{"formula": "N2O adsorbed on Si(110), with one H on each top Si atom", "case": "coverage 0.80 per nm², intact", "xc": "r²SCAN+rVV10", "remark": "at best metastable, as a reacted form is lower in r2SCAN+rVV10", "minimum non-bonding separation of adsorbate O from surface Si [Å]": 3.60, "largest-magnitude change in N-O bond length on adsorption (signed) [Å]": 0.001, "largest change in N-N bond length on adsorption [Å]": 0.000}